Calculated properties

Pd3Si (Pnma, no. 62), crystal structure from r2SCAN, cell edges c, a, b in order of increasing length; LAK; Sharvin conductance per unit area through the (001) plane: 0.214 ×10¹⁵ S/m²; Sharvin conductance per unit area through the (100) plane: 0.236 ×10¹⁵ S/m²; Sharvin conductance per unit area through the (010) plane: 0.260 ×10¹⁵ S/m²; Sharvin conductance per unit area through the (110) plane: 0.248 ×10¹⁵ S/m²; Sharvin conductance per unit area through the (101) plane: 0.237 ×10¹⁵ S/m²; Sharvin conductance per unit area through the (011) plane: 0.237 ×10¹⁵ S/m²
freestanding (010)-oriented nonpolar Pbcn ZrO2 thin film with a thickness of 6 cation layers, Miller indices referred to a 5.0 × 5.6 × 5.2 Å cell, clean surface; r2SCAN+rVV10 (remark: not checked against measurements; the Pbcn crystal isn't quite a minimum; the film left that phase as it relaxed, and what it became depends on the search); out-of-plane distance between metal-ion layers 1 and 2, numbered from each free surface and averaged over the two: 2.643 angstrom; out-of-plane distance between metal-ion layers 2 and 3, numbered from each free surface and averaged over the two: 2.625 angstrom; out-of-plane distance between metal-ion layers 3 and 4, numbered from each free surface and averaged over the two: 2.617 angstrom
Al2O3 (R-3c), corundum-type structure, in tension along [0001], other stresses relaxed; r2SCAN meta-GGA (remark: past the first instability in r2SCAN); length of the most stretched Al–O bond at 15% tensile strain: 2.087 angstrom; length of the most stretched Al–O bond at 17.5% tensile strain: 2.136 angstrom; length of the most stretched Al–O bond at 20% tensile strain: 2.211 angstrom; length of the most stretched Al–O bond at 21.2% tensile strain: 2.251 angstrom; length of the most stretched Al–O bond at 22.5% tensile strain: 2.312 angstrom
clean Al(110) surface after uptake of 2.2 O atoms/nm², reaction O(g) → O(surface), A = 0.90 nm² per surface cell; RPBE//r2SCAN+rVV10 (remark: r2SCAN+rVV10 missed its lab check); coverage-averaged reaction energy, 0 → this coverage: -6.57 eV
the gas-phase reaction SeH(NiPr2) → Se + HNiPr2; transition-state theory on r2SCAN-D4//PBE0-D3(BJ) (remark: not checked against measurements; the products need a change of spin); log10(k∞/s⁻¹) at 200 °C: -0.6; log10(k∞/s⁻¹) at 300 °C: 1.8; log10(k∞/s⁻¹) at 400 °C: 3.5
a-Si3N4 with 4.3 NH2/nm² and 4.3 NH/nm², WCl5 adsorbed on a full inhibitor layer of acetylacetone (enol) (bound by Hacac + NH2* → C5H7O2* + NH3; 3.4 per nm²), less one molecule per cell,, slab cell with a surface area of 1.16 nm²; transition-state theory on optB88-vdW//r2SCAN+rVV10 (remark: not checked against measurements; one patch of a glass that a learned potential made; the slab has a lower form; with estimated vibrations); Arrhenius E_des for intact molecular desorption at 400 °C: 1.88 eV; decadic logarithm of the molecular desorption rate constant in s⁻¹ at 250 °C: 0.9; decadic logarithm of the molecular desorption rate constant in s⁻¹ at 400 °C: 4.9; decadic logarithm of the molecular desorption rate constant in s⁻¹ at 550 °C: 7.5
SnF4(001), reaction Sn* + F* + Sn(acac)2(g) → Sn(acac)* + SnF(acac)(g) at a top Sn atom (originally bonded to 6 F), A = 1.65 nm² per surface cell; HSE06-D3(BJ)//r2SCAN+rVV10 (remark: not checked against measurements); energy of reaction for ligand uptake: -0.76 eV
the gas-phase dissociation Ni(C2H4)(CO)2 → Ni(C2H4)(CO) + CO; PBE0-D3(BJ)//ωB97X-D3(BJ) (remark: not checked against measurements); bond dissociation energy (BDE) at 0 K: 1.68 eV